Simulation summary

When Zn2PdTi in F-43m, No. 216 is calculated with r2SCAN, the density of states within about 0.4 eV of the Fermi level is 0.459 states/eV per atom. When BeHgMgS3 in P3m1, No. 156 is calculated with r2SCAN, the volume is 20.9 Å³/atom. When Ti7Nb3 in C2/m is calculated with PET-OMat-S (machine-learned potential), the bulk modulus is 112 GPa. In experiments on Ti0.7Nb0.3 (alloy, β (bcc), Im-3m), the bulk modulus is 118.7 GPa (single crystal, from single-crystal elastic constants). We ran vdW-DF3-opt1 on a neutral Sb-on-Sc antisite defect (Sb(Sc)) (12-fold site) in WSc6Sb2 in P31m, No. 157 (supercell of 27 atoms) and found that its calculated gap between filled and empty levels is 0.000 eV. We ran HSE06 on a Zn dopant on an Ag site (Zn(Ag)) in CdAg2GeSe2Te2 in C2, No. 5 (1 out of 8) and found that its calculated widest gap near the Fermi level is 0.519 eV and its calculated gap between filled and empty levels is 0.000 eV. We ran HSE06 on a (010) slab of LiNaTe in Pnma, No. 62 (11.4 Å slab) and found that its surface energy is 0.40 J/m2. When the (101) surface of SrRuGa in P4/nmm (15.1 Å film) is calculated with HSEsol, the work function is 3.76 eV. We ran MS-PBEl on a (110) slab of AuFeSb4 in P2/m, No. 10 (12.5 Å slab) and found that its density of states within about 0.2 eV of the Fermi level is 0.261 states/eV per atom.